PBEsol (partly with r²SCAN force constants) + T-matrix and Boltzmann transport run on 3C-SiC (space group F-43m), Sn on C's site, neutral, 1e20 defects/cm³ (remark: the same calculation in r2SCAN missed its lab check; may not be converged in the phonon mesh) finished: lattice thermal conductivity κ_L at 200 K = 212 W/(m K), lattice thermal conductivity κ_L at 400 K = 136 W/(m K), lattice thermal conductivity κ_L at 600 K = 102 W/(m K)
rev-vdW-DF2 run on Al(CH3CH(CH2)CH3)2(CH3) adsorbed on Al-terminated Al3Ti(110) (remark: this method missed its lab check; some starts fell apart, so it may be short-lived) finished: E_ad (negative = bound) = -1.05 eV, formation energy w.r.t. Al(s) + CH₄(g) + H₂(g) = 4.84 eV
r²SCAN+rVV10 run on clean (111) facet of Pt, MoCl5 adsorbed on a full inhibitor layer of 3-hexyne (bound by hexyne → C6H9* + ½ H2; 3.0 per nm²), less one molecule per cell,, 1.67 nm² cell finished: shortest adsorbate–surface Cl–Pt distance (Cl of the adsorbate, Pt of the surface) = 2.53 Å, height of the precursor's Mo relative to the undisturbed layer's topmost non-H atom = 0.2 Å, total Bader charge of the adsorbed molecule = -0.71 e
r²SCAN+rVV10 run on AlCl₃ on Si(100)(2×1) with a single OH and a single H on each dimer, the OH groups aligned on one side of the row, coverage 0.85 per nm², intact (remark: not checked against measurements) finished: adsorption energy per half Al₂Cl₆ molecule consumed, free Al₂Cl₆ as reference = -1.28 eV
DFT-LDA run on wurtzite AlN containing 33.3 at.% scandium relative to total cations, (0001) film at +3% biaxial strain, one quasi-random Al32Sc16N48 cell (remark: not checked against measurements) finished: a-axis lattice parameter = 3.343 Å, c-axis length = 4.645 Å
PBEsol on HSE06 geometries run on SiO₂/4H-SiC(112̄0) stack, Si dangling bond (backed by three C) with added F (charge +1; spin moment 1 μB; at the interface; nearest its centre are F at 0.8 Å, Si at 0.8 Å and C at 2.2 Å) in a stack (remark: atoms' shifts narrowly missed their lab check; one small model of the interface; includes a wider rearrangement of the stack) finished: initial-state contribution to the defect-induced O 1s binding-energy shift of an atom 3.1 Å from the defect's center = 0.28 eV, change in Si 2p binding energy on introducing the defect (initial-state model, single atom, lower in value of 2 kinds of site 3.2 Å from the defect centre) = 0.45 eV, change in Si 2p binding energy on introducing the defect (initial-state model, single atom, higher in value of 2 kinds of site 3.2 Å from the defect centre) = 0.77 eV, initial-state contribution to the defect-induced C 1s binding-energy shift of an atom 3.2 Å from the defect's center = 1.02 eV, initial-state contribution to the defect-induced Si 2p binding-energy shift of an atom 3.3 Å from the defect's center = 0.35 eV, change in O 1s binding energy on introducing the defect (initial-state model, single atom, lower in value of 2 kinds of site 3.3 Å from the defect centre) = 0.66 eV
r²SCAN-D4//ωB97X-D3(BJ) run on gas-phase dissociative electron attachment e⁻ + GeMe2Cl2 → GeMeCl2⁻ + CH3 (remark: not checked against measurements) finished: 0 K thermochemical limit for the reaction = 0.33 eV
r²SCAN-D4/SMD//B3LYP-D4 with no outer waters and a literature proton hydration energy run on aqueous-phase conversion of [Zn(OH)₃(H₂O)]⁻ to [Zn(OH)₄]²⁻ with release of H⁺ (remark: the same calculation in ωB97M-V/SMD missed its lab check; the method's mean absolute error on like measurements is 4.0 log units) finished: acid dissociation exponent at 25 °C = 16.6
LDA on r²SCAN+rVV10 geometries run on a vacancy of O at the 180° domain wall on (010) in polar orthorhombic (Pca21) HfO2, with the tetragonal pattern kept and the polar layers in register, charge +2, defect at (0.25, 0.25, 0.25) of the non-polar parent's cell, 4-fold O site, one defect per 53 Å² of wall, wall moving with oxygen staying in its cation tetrahedron (remark: not checked against measurements) finished: ΔE‡ for motion of the undefected domain wall, same area of wall = 0.191 eV
HSE06 hybrid DFT run on rutile GeO2 (space group P42/mnm), Si on Ge's site next to a vacancy of Ge, in the lowest form on its migration path (remark: a rival form or path lies close; not checked against measurements) finished: relaxation volume in charge state -4 with the Fermi level at the valence band maximum = 6.4 Å^3, relaxation volume ΔV_rel of the -4 charge state, Fermi energy at the conduction band edge = -27.4 Å^3
r²SCAN+rVV10 on rescaled rev-vdW-DF2 geometries run on Ge in place of one Al atom 2.1 Å below the Al/Co-terminated CoAl(110) surface (remark: the same calculation in rev-vdW-DF2 missed its lab check on pure metals; the slab may have a lower magnetic state) finished: Ge_Al defect formation energy with chemical potentials from solid Ge and solid Al = 0.66 eV, segregation energy ΔE_seg referenced to a like site 4.1 Å beneath the surface (negative values favour this site) = -0.27 eV
DFT (PBEsol) run on interstitial O at the Σ9 (221)[1-10] symmetric tilt grain boundary in CsCl-type RuAl, one solute atom per 0.80 nm² (remark: not checked against measurements) finished: Rice-Wang embrittlement energy per solute atom, signed negative for embrittlers and positive for cohesion enhancers, solute at its lowest-energy site on either fracture surface = -0.97 eV
HSE06 (relaxed in HSE06) run on interstitial O in non-crystalline Ga-Zn oxide of metal ratio Ga:Zn = 1:1, at a site where it rests at charge 0 as a peroxide ion, with O bonded to Ga at 1.91 Å, Zn at 2.00 Å, and O bonded to Ga at 1.89 Å, Zn at 2.32 Å (remark: a learned potential made the glass; not checked against measurements, and a related check on crystals missed; one site in one model) finished: trap level E_t − E_v (0/-2) = 1.46 eV
r2SCAN meta-GGA run on polar o-ZrO₂ with 6.25% of the cations replaced by Si, (111) film at 0% biaxial strain, one quasi-random Zr30Si2O64 cell, uniform polarization reversal with oxygen crossing the cation planes, through Pbcm (remark: not checked against measurements) finished: ferroelectric switching barrier = 184.2 meV per formula unit, energy of the polarization-reversed state with respect to the starting state, for a fixed dopant arrangement = 0.2 meV per formula unit, P_s along c (ΔP/2) = 81.0 μC cm⁻²
r²SCAN+rVV10 run on methylated a-SiO₂ representing SiOCH, with surface densities of 2.8 nm⁻² for Si-CH₃ and 1.4 nm⁻² for OH, reaction [C6H14Si]H* + RuO4 → [C6H14Si]ORuO2(OH)* at a full inhibitor layer of butyl(dimethylamino)dimethylsilane (bound by SiMe2(nBu)(NMe2) + H* → SiC6H15* + C2H7N; 0.7 per nm²), 1.45 nm² cell (remark: not checked against measurements; one patch of a glass that a learned potential made; the slab may have a lower form) finished: saddle-point energy relative to the isolated reactants = 0.60 eV, reaction barrier from the adsorbed state = 1.12 eV, ΔE_rxn (separated reactants → adsorbed products) = -1.30 eV
RPBE//rev-vdW-DF2 run on bond scission of adsorbed CCCHCO that gives CHCC* and CO* on the Si-terminated (111) surface of CoSi₂ (remark: not checked against measurements) finished: ΔE_r (each adsorbed species calculated separately) = -0.37 eV
rev-vdW-DF2 run on dissociation step *Ni(PF₃)₂ → *Ni(PF₃) + *PF₃ on the (111) facet of NiSi terminated by both Ni and Si finished: Ni-P separation at the saddle point for the dissociating bond = 2.54 Å, magnitude of the imaginary frequency at the transition state in the rigid-slab approximation = 50 cm^-1, net charge on the adsorbate at the saddle point (Bader partitioning) = -0.30 e, ZPE correction to the forward barrier = -0.03 eV
ωB97M-V//ωB97X-D3(BJ) run on gas-phase dissociation Ti(OEt)4⁻ → Ti(OEt)3 + OEt⁻ (remark: not checked against measurements) finished: D(0 K) = 2.87 eV
rev-vdW-DF2//r²SCAN+rVV10 run on clean (001) surface of C54-type TiSi₂, reaction Ru(EtCp)(NC4H4) → Ru(EtCp)* + NC4H4* (Ru(EtCp)(NC4H4) = (ethylcyclopentadienyl)(pyrrolyl)ruthenium), 1.57 nm² cell (remark: not checked against measurements; the slab has a lower form) finished: ΔE_rxn (separated reactants → adsorbed products) = -3.93 eV
r²SCAN+rVV10 run on Lu/Nb co-doped orthorhombic Pbcn HfO₂ with 3.12% Lu and 3.12% Nb on the cation sites, stress-free, one quasi-random Hf30LuNbO64 cell finished: crystal volume per cation-sublattice site = 36.48 Å^3
HSE06 hybrid DFT run on rhombohedral BaTiO₃, As-on-Ti substitution (As_Ti) (remark: the host's gap is unsure; this method missed its lab check) finished: trap level E_t − E_v (+1/-1) = 2.76 eV, trap depth E_c − E_t (+1/-1) = 1.53 eV
LAK run on Nb₂InC MAX phase (space group P6₃/mmc, no. 194), r2SCAN structure finished: mean Fermi velocity v_F = 5.52 ×10⁵ m/s
r2SCAN meta-GGA run on O vacancy with added N near the amorphous HfO₂/amorphous InGa₃Zn₂O₈ interface, 5.8 Å into the amorphous HfO2 from interface 1 (remark: one site in one model; shallow levels aren't counted; includes a wider rearrangement of the stack) finished: equilibrium trap charge state with E_F at E_v of a-InGa₃Zn₂O₈ = 4 e, q at E_F = E_CBM of amorphous InGa₃Zn₂O₈ = 2 e
PBEsol on rescaled r²SCAN geometries run on ZrSi2 (space group Cmcm) finished: E_f = -0.76 eV atom⁻¹; vs experiment: formation enthalpy -162 kJ/mol